DFT results

| Compound | Symmetry | Case | Functional | Total energy with respect to the P3m1 configuration with 33% unlike-atom pairs [meV atom⁻¹] |
|---|---|---|---|---|
| InGaAlP₃ | P3m1 | P3m1 ordering, 17% unlike pairs | GFN1-xTB (tight binding) | 12.15 |
| Ga₂PAs | P3m1 | P3m1 ordering, 17% unlike pairs | PET-OMat-S+D3(BJ) (machine-learned potential) | -0.192 |
| MgZnO₂ | P3m1 | P3m1 ordering, 50% unlike pairs | MACE-MPA-0+D3(BJ) (machine-learned potential) | -3.004 |